DFT results

[PBEsol] tetragonal Nb2MoHfGe2 in I4mm: volume = 17.0 Å³ per atom
[PET-MAD-S 1.6 (machine-learned potential)] tetragonal Ga3CdBa in I-4m2: bulk modulus = 46 GPa
[PET-OMAD-S (machine-learned potential)] orthorhombic Ga4PAsSb2 in Amm2: volume = 24.7 Å³ per atom
[r²SCAN] monoclinic ZnLiRbS2 in C2/c, +4.5% biaxial strain in the (100) plane, other dimensions held: computed smallest direct gap = 2.898 eV
[PBEsol] monoclinic Zr4CO3 in P2/m: volume = 12.0 Å³ per atom
[TASK] tetragonal Cu3Rh2 in I4/mmm, at 4 GPa (remark: doubtful): net moment = 0.33 μB per atom
[PBEsol on HSE06 bands with spin–orbit coupling] trigonal PtSnS4 in P-3m1, +3% uniaxial strain along [1-100]: electron mobility at 300 K (mean over directions) = 115.8 cm²/(V s), electron mobility at 300 K (along the stress) = 160.1 cm²/(V s), electron mobility at 300 K (across the stress, on average) = 93.67 cm²/(V s), hole mobility at 300 K (mean over directions) = 25.62 cm²/(V s), hole mobility at 300 K (along the stress) = 15.82 cm²/(V s), hole mobility at 300 K (across the stress, on average) = 30.52 cm²/(V s)
[r²SCAN+SOC] GdCuMnGe2 in I-4m2, -3.6% biaxial strain in the (100) plane: computed band gap = 0.00 eV
[HSE06] tetragonal gallium arsenide (GaAs) in P42/mnm, +3.6% biaxial strain in the (001) plane, other dimensions held: computed smallest direct gap = 0.712 eV, energy relative to the unstrained cell = 27.73 meV/atom, mean in-plane stress, positive in tension = 4.736 GPa [measured: unstrained GaAs (F-43m): band gap = 1.42 eV (300 K, bulk)]
[HSE06] tetragonal Al2CuMn in P4/mmm: net moment = 0.84 μB per atom
[r²SCAN+rVV10] monoclinic Ga2TaF8 in C2/m: density = 5.132 g/cm³, mean distance to the nearest neighbour = 1.861 Å, lattice constant a = 13.41 Å, lattice constant b = 4.975 Å, lattice constant c = 4.630 Å, mean distance from the Ga site to its 4 nearest neighbours = 2.270 Å
[r²SCANh+SOC] tetragonal titanium orthosilicate (TiSiO4) in I-4m2: computed smallest direct gap = 3.702 eV